First-principles data

Q: What does TASK give for interstitial-type N defect near the boundary of a SiO2 layer on Si3N4 (3.1 Å inward from interface 1 in amorphous Si3N4, bonded to 1 N + 2 Si at q = +1 and to 3 Si at q = -3) (remark: one site in one model; the glass itself may hold the carrier; the same calculation in HSE06 missed its lab check)?
A: The transition level above valence band of amorphous Si3N4 (+1/0) is 0.32 eV.